Simulation summary

With r2SCAN+rVV10//rev-vdW-DF2, we obtain for CH₃N* → CH₃* + N* on Ru(0001) (remark: the same calculation in rev-vdW-DF2 missed its lab check) an E_a from the adsorbed reactant of 1.50 eV.

Calculations on CCHCHCHO* → CCHCCHO* + H* on Mo(321) with RPBE//rev-vdW-DF2 yield an E_a from the adsorbed reactant of 0.31 eV.

Calculations on N₂H₄(ads) → NH₂NH(ads) + H(ads) on acetylacetonate-covered Rh(111) (1.9 ligands/nm²) (1.57 nm² cell, acac: acetylacetonate) with optB88-vdW//rev-vdW-DF2 (remark: the same calculation in rev-vdW-DF2 missed its lab check on clean surfaces' barriers; the barrier may be too high, as the path starts above the reactants' lowest state) yield an E_a from the adsorbed reactant of 1.35 eV and a reverse activation barrier from the separately adsorbed products of 1.15 eV.